Computed values

r²SCAN, of the electrons alone run on Pb2BrCl3 (R3m) finished: birefringence = 0.009, refractive index = 2.118
r²SCAN, of the electrons alone, at long wavelengths run on BaB2P4 (C2) finished: birefringence = 0.314, refractive index = 2.770